Simulation summary

At the PBEsol level, Y₃Ga₅O₄ (yttrium gallium oxide) in #5 shows an energy of formation of -1.61 eV per atom.
At the optB86b-vdW level, ZrAu3 in P63/mmc shows an energy of formation of -0.46 eV per atom.